{"compound": "clean (0001) facet of Co", "system": "reaction EtOH → C2H5O* + H* (by C-H scission; EtOH = ethanol), cell footprint 0.84 nm²", "method": "rev-vdW-DF2//r2SCAN+rVV10", "remark": "r2SCAN+rVV10 missed its lab check on barriers", "surface reaction barrier starting from the adsorbed state [eV]": 0.84, "TS energy relative to separated reactants [eV]": 0.21}
{"compound": "β-Si₃N₄(0001) covered with Cl (6.0 nm⁻²) and NH (6.0 nm⁻²)", "system": "reaction Mo(CO)6 → Mo(CO)5* + CO, cell footprint 1.50 nm²", "method": "HSE06-D3(BJ)//r2SCAN+rVV10", "remark": "r2SCAN+rVV10 missed its lab check on barriers", "surface reaction barrier starting from the adsorbed state [eV]": 1.52, "TS energy relative to separated reactants [eV]": 1.06}
{"compound": "amorphous TiO₂ with 4.1×10¹⁴ OH/cm²", "system": "reaction O-H* + Ru(cymene)(chd) → O-Ru(chd)(cymene·H)* (Ru(cymene)(chd) = (1,3-cyclohexadiene)(p-cymene)ruthenium), cell footprint 1.46 nm²", "method": "optB88-vdW//r2SCAN+rVV10", "remark": "r2SCAN+rVV10 missed its lab check on barriers; a lower path may exist; one patch of a glass that a learned potential made", "surface reaction barrier starting from the adsorbed state [eV]": 1.51, "TS energy relative to separated reactants [eV]": -0.05}
{"compound": "a-SiO₂ surface, OH coverage 4.1 nm⁻²", "system": "reaction O-Si(nPr)(OMe)2* + H2O → O-Si(nPr)(OH)(OMe)* + MeOH (co-reactant's ligand exchange; following O-H* + Si(nPr)(OMe)3 → O-Si(nPr)(OMe)2* + MeOH; the grafted Si is bonded to one O of the surface), cell cross-section 1.45 nm² parallel to the surface", "method": "ωB97M-V//r2SCAN+rVV10 with a CCSD(T) cluster correction", "remark": "r2SCAN+rVV10 missed its lab check on barriers; one patch of a glass that a learned potential made", "barrier height referenced to the adsorbed state [eV]": 1.12, "transition state energy with respect to the isolated reactants [eV]": 0.79, "E_a,rev (from adsorbed products) [eV]": 0.93, "energetic span of the reaction path, desorption included (largest rise from any state to a later one) [eV]": 1.12}
{"compound": "otherwise H-passivated Ge(110) surface", "system": "reaction SnH3* → SnH* + H2(g) (elimination from an adsorbed fragment; the group's H leaves with one of its own H atoms) at two bonded surface atoms (Ge-SnH3 and Ge-H), cell cross-section 1.36 nm² parallel to the surface", "method": "ωB97M-V//r2SCAN+rVV10 with a CCSD(T) cluster correction", "remark": "not checked against measurements; a higher saddle may lie on the way; the surface rearranged as it relaxed", "activation barrier [eV]": 1.61, "E_a,rev (from adsorbed products) [eV]": 1.12}
{"compound": "clean InAs(001)-c(4×4)β", "system": "reaction 2 As (top layer) → As2(g) + a dimer vacancy (desorption of a group V dimer) at the two atoms of one dimer (bare As and bare As), the dimer is the middle one of its block, 1.48 nm² cell", "method": "r2SCAN+rVV10", "remark": "not checked against measurements; for the first to leave a perfect terrace; no saddle was found", "activation barrier [eV]": 3.68}
{"compound": "Pt(111) with 0.9×10¹⁴ Cl/cm² on its terrace", "system": "etch step *Pt + *Cl → PtCl(g) (the Pt is an adatom, and takes Cl from the terrace), simulation cell with a 1.07 nm² cross-section parallel to the surface", "method": "r2SCAN+rVV10", "remark": "not checked against measurements; its electronic state is in doubt; the saddle may be that of another motion", "activation barrier [eV]": 0.22, "reverse activation barrier relative to the adsorbed products [eV]": 0.58}
{"compound": "non-crystalline Zn₂SiO₄", "system": "reaction Si-O + HF → Si-F + H-O of one molecule with one Si-O bond, bond with the minimum transition-state energy among those sampled", "method": "r2SCAN on r2SCAN+rVV10 geometries", "remark": "barely checked against measurements; a learned potential made the glass; probably about 0.2 eV too low, to judge by coupled cluster on molecules; the search is unsure in glasses with a metal; the molecule may have easier ways to react; a higher saddle may lie on the way; the molecule is no longer intact at the start", "activation energy E_a from the lowest-energy pre-reaction state at the bond [eV]": 0.64}
{"compound": "Si(100)-(2×1), with one NH2 and one H on each dimer, and every NH2 on the same side of the row", "system": "etch step (*Si)2(*SiH)Si(NH2) + HF(g) + H2O(g) → (*Si)2SiF(NH2) + *SiH2 + H2O(g) (HF breaking the Si-Si dimer bond, with H2O as the proton's relay), 1.18 nm² cell", "method": "HSE06-D3(BJ)//r2SCAN+rVV10 with a ωB97M-V cluster correction", "remark": "r2SCAN+rVV10 missed its lab check on barriers", "E_act (adsorbed reactants → TS) [eV]": 2.18, "barrier height relative to the separated reactants [eV]": 0.94, "E_a,rev (from adsorbed products) [eV]": 2.94}
{"compound": "bare Ru(0001)", "system": "reaction SiMe3Cl → SiC2H6* + CH3* + Cl* (SiMe3Cl = chlorotrimethylsilane), 1.01 nm² cell", "method": "RPBE//r2SCAN+rVV10", "remark": "r2SCAN+rVV10 missed its lab check on barriers", "surface reaction barrier starting from the adsorbed state [eV]": 0.95, "TS energy relative to separated reactants [eV]": 1.29}
{"compound": "hydroxylated α-Al₂O₃ substrate, (0001) face, bridging OH site density 15.3 nm⁻²", "system": "reaction O-H* + Si2Cl6 → O-Si(SiCl3)Cl2* + HCl (first ligand exchange; SiCl3 = trichlorosilyl), cell cross-section 1.37 nm² parallel to the surface", "method": "rev-vdW-DF2//r2SCAN+rVV10", "remark": "r2SCAN+rVV10 missed its lab check on barriers; a more strongly bound state lies off this path", "barrier height referenced to the adsorbed state [eV]": 0.70, "energetic span of the reaction path, desorption included (largest rise from any state to a later one) [eV]": 0.70}
{"compound": "unpassivated Rh(111) surface", "system": "reaction H2O → OH* + H* (dissociative adsorption), cell cross-section 0.99 nm² parallel to the surface", "method": "r2SCAN+rVV10", "remark": "this method missed its lab check on barriers; r2SCAN+rVV10's magnetism here may be an artefact", "barrier height referenced to the adsorbed state [eV]": 0.98, "transition state energy with respect to the isolated reactants [eV]": 0.35, "reverse activation barrier E_a(rev) [eV]": 1.03}
{"compound": "bare W(110)", "system": "reaction C5H14NSi* + NH3 → SiMe3(NMe2) + NH2* at a full inhibitor layer of (dimethylamino)trimethylsilane (bound by SiMe3(NMe2) → SiC5H14N* + ½ H2; 2.0 per nm²), 1.48 nm² cell", "method": "r2SCAN+rVV10", "remark": "this method missed its lab check on layers' densities and losses; includes a rearrangement of the surface", "surface reaction barrier starting from the adsorbed state [eV]": 1.09}
{"compound": "Cu2O(100) with 5.6 bridging OH per nm² (a model of copper's native oxide)", "system": "reaction SiMe3(NMe2) → SiMe3* + NMe2* (with further changes of bonds; SiMe3(NMe2) = (dimethylamino)trimethylsilane), 1.43 nm² cell", "method": "HSE06-D3(BJ)//r2SCAN+rVV10", "remark": "r2SCAN+rVV10 missed its lab check on barriers", "surface reaction barrier starting from the adsorbed state [eV]": 1.60, "TS energy relative to separated reactants [eV]": 0.54}
{"compound": "AlN(0001) with 3/4 ML NH₂ and 1/4 ML NH₃ on the top-layer Al atoms", "system": "reaction NH2* + aniline → NHPh* + NH3, cell footprint 1.00 nm²", "method": "rev-vdW-DF2//r2SCAN+rVV10", "remark": "r2SCAN+rVV10 missed its lab check on barriers; a higher saddle may lie on the way; the polar slab has an unscreened field; the saddle may be that of another motion", "surface reaction barrier starting from the adsorbed state [eV]": 1.74, "TS energy relative to separated reactants [eV]": 1.18}
{"compound": "LaF3(0001)", "system": "ligand transfer F* + SiHCl(CH3)2 → Cl* + SiHF(CH3)2, which hands Cl to a top La atom (originally bonded to 9 F), 1.33 nm² cell", "method": "ωB97M-V//r2SCAN+rVV10", "remark": "r2SCAN+rVV10 missed its lab check on barriers", "E(TS) − E(adsorbed state) [eV]": 0.57, "TS energy relative to separated reactants [eV]": -0.08, "reverse activation barrier relative to the adsorbed products [eV]": 0.20}
{"compound": "monolayer WS2", "system": "etch step ClF3(g) → ClF2 (near the surface, with no covalent bond to it) + F (on 1 S), where the ClF2 is held as an anion (ClF3 breaking its Cl-F bond), computational cell spanning 1.39 nm² in the surface plane", "method": "rev-vdW-DF2//r2SCAN+rVV10", "remark": "not checked against measurements", "E_act (adsorbed reactants → TS) [eV]": 0.18, "barrier height relative to the separated reactants [eV]": -0.21, "backward barrier [eV]": 0.12, "overall reaction barrier, taken as the greatest climb from any state to one after it [eV]": 0.18}
{"compound": "clean (110) facet of Mo", "system": "reaction [C4H9S]* + Mo(NtBu)2(NMe2)2 → NMe2* + [C4H9S]Mo(NtBu)2(NMe2) (Mo(NtBu)2(NMe2)2 = bis(tert-butylimido)bis(dimethylamido)molybdenum) at a full inhibitor layer of butanethiol (bound by BuSH → C4H9S* + ½ H2; 5.9 per nm²), less one molecule per cell,, cell footprint 1.54 nm²", "method": "rev-vdW-DF2//r2SCAN+rVV10", "remark": "not checked against measurements; an inhibitor lifts off the surface, over an unknown barrier; from a constrained structure, not a true saddle; its electronic state is in doubt", "surface reaction barrier starting from the adsorbed state [eV]": 6.42}
{"compound": "clean TiN (100) facet", "system": "reaction Ru(dmbd)(CO)3 → Ru(CO)3* + dmbd* (Ru(dmbd)(CO)3 = tricarbonyl(2,3-dimethylbutadiene)ruthenium) at a full inhibitor layer of ethanol (bound by EtOH → C2H5O* + ½ H2; 6.7 per nm²), less one molecule per cell,, cell footprint 1.78 nm²", "method": "rev-vdW-DF2//r2SCAN+rVV10", "remark": "not checked against measurements; a structure isn't fully relaxed; from a constrained structure, not a true saddle; its electronic state is in doubt", "surface reaction barrier starting from the adsorbed state [eV]": 2.48}
{"compound": "clean Si(001)-(2×1) with one Ga substituted at the closest like top-layer site that is not bonded to the reaction site", "system": "reaction AsH3(g) → AsH2* + H* (dissociative adsorption) at the two atoms of one dimer (bare Si and bare Si), cell cross-section 2.36 nm² parallel to the surface", "method": "r2SCAN+rVV10", "remark": "this method missed its lab check on barriers", "barrier height referenced to the adsorbed state [eV]": 0.54, "transition state energy with respect to the isolated reactants [eV]": -0.34, "reverse activation barrier E_a(rev) [eV]": 2.17}
{"compound": "otherwise H-terminated GaN(0001)", "system": "reaction NH3(g) + CH3* → NH2* + CH4(g) (exchange with a surface group; the molecule's H atom bonds to the surface group's C atom, and the rest of the molecule stays on the surface) at a surface In atom next to Ga, H coverage of 3/4 monolayer, adjacent Ga-H group, surface supercell of 1.05 nm²", "method": "RPBE//r2SCAN+rVV10", "remark": "not checked against measurements", "barrier height referenced to the adsorbed state [eV]": 1.48, "transition state energy with respect to the isolated reactants [eV]": 0.40, "E_a,rev (from adsorbed products) [eV]": 0.85}
{"compound": "β phase of the clean GaAs(001)-c(4×4) surface", "system": "reaction 2 As (top layer) → As2(g) + a dimer vacancy (desorption of a group V dimer) at the two atoms of one dimer (bare As and bare As), central dimer of the block, 1.28 nm² surface cell", "method": "r2SCAN+rVV10", "remark": "not checked against measurements; for the first to leave a perfect terrace; no saddle was found", "activation barrier [eV]": 4.65}
{"compound": "clean germanium (001) surface with a 2×1 reconstruction", "system": "reaction Al (adatom) + Ge (top layer) → Al (top layer) + Ge (adatom) (an adatom's exchange into the top layer), cell cross-section 2.56 nm² parallel to the surface", "method": "HSE06-D3(BJ)//r2SCAN+rVV10", "remark": "not checked against measurements", "activation barrier [eV]": 0.62, "reverse activation barrier E_a(rev) [eV]": 0.59}
{"compound": "hydroxylated monoclinic ZrO2(-111), with 4.5 bridging OH per nm², carrying the product of O-H* + Ru(tmm)(CO)3 → O-Ru(CO)3(tmm·H)*", "system": "reaction Ru(CO)3(tmm·H)* + H2 → RuH(CO)3* + tmm·H2, cell footprint 1.33 nm²", "method": "ωB97M-V//r2SCAN+rVV10", "remark": "not checked against measurements", "surface reaction barrier starting from the adsorbed state [eV]": 1.49, "TS energy relative to separated reactants [eV]": 1.33, "reaction energy before product desorption, relative to the separated reactants [eV]": -0.69, "ΔE, separated reactants → separated products [eV]": 0.61, "ΔE_r for non-interacting reactants going to non-interacting products, with the surface annealed [eV]": -0.75, "desorption energy E_des of the gas-phase product [eV]": 1.30}